[PBEsol ΔSCF on r2SCAN+rVV10 geometries] clean (0001) surface of ruthenium, surface Ru atom (bonded to 9 Ru, and to Cl of the adsorbate; level with the adsorbate-free surface's top heavy atom; one of 6 alike) beside reacted SOCl2 (split into OS (on Ru) and 2 × Cl (on Ru)), coverage 0.99 per nm² (remark: other products may be lower): binding energy E_b of the ruthenium 3d5/2 level with respect to the Fermi energy after calibration to one experimental line = 279.76 eV, Ru 3d5/2 chemical shift referenced to the substrate's own Ru 3d5/2 line = -0.23 eV